- m-ZrO2, point defect Fe_{i}: DD-RSH-CAM (remark: a lower state may be missing; less sure for a partly filled d or f shell; this method missed its lab check) transition level (4+/3+) above Ev 1.09 eV, transition level (4+/3+) below Ec 5.19 eV, triple donor level (3+/2+) above Ev 1.97 eV, triple donor level (3+/2+) below Ec 4.32 eV, double donor level (2+/+) above Ev 4.87 eV, double donor level (2+/+) below Ec 1.41 eV